Simulation summary

| Compound | Symmetry | System | experiment | Functional | Formation energy per atom [eV/atom] |
|---|---|---|---|---|---|
| Cu3SbTe3 | R-3, #148 | - | - | r2SCAN+rVV10 | -0.01 |
| Hf4AlC2N | P63/mmc, #194 | - | - | r²SCAN | -1.18 |
| Pr2TeO6 | P212121, #19 | - | - | r²SCAN | -2.67 |
| arsenic triselenide | R-3m, #166 | spin-unpolarized | As2Se3 (phase not stated): formation enthalpy = -24.5 kcal/mol (298 K) | r2SCAN+rVV10 | -0.10 |
| Cu2HgIn2S5 | Cm | - | - | HSE06+D3 | -0.53 |
| Ba8In8O19 | Cm, #8 | - | - | HSE | -2.07 |
| TcAg8Ge7Si8P24 | Cm, #8 | - | - | r²SCAN | -0.09 |
| BaSn(PO4)2 | C2/m, #12 | - | - | HSE | -2.48 |
| Hf4ZrN4 | I4/m | - | - | r²SCAN | -1.72 |
| UHfNb2C4 | R3m | - | - | r²SCAN | -0.67 |
| LaNiB3O7 | Cmme | - | - | r2SCAN+U+rVV10 | -2.79 |
| Zr2W3Si4 | Pnma, #62 | - | - | r²SCAN | -0.57 |
| Al2CS | Pna21, #33 | - | - | r²SCAN | -0.73 |
| CsErZnSe3 | Cmcm, #63 | - | - | r²SCAN | -1.66 |
| rhombohedral Bi2Te3 | R-3m | no spin | Bi2Te3 (hexagonal, R-3m): formation enthalpy = -78.7 kJ/mol (298 K) | r2SCAN+rVV10 | -0.27 |
| SrCa5O6 | C2/m | - | - | HSE | -2.94 |